* CsBi₂F₇ (cesium bismuth fluoride) (space group Cmmm, orthorhombic), +0.75% uniaxial strain parallel to [001]: HSE06 volume per atom 20 Å³ per atom
* HgBeGe₂P₄ (space group I4̄, tetragonal): PBEsol volume per atom 20 Å³ per atom
* Ca-La-Zn compound CaLaZn (space group Cm, monoclinic): HISS+SOC volume per atom 32 Å³ per atom
* AlScNAs (space group R3m, rhombohedral): BEEF-vdW volume per atom 18 Å³ per atom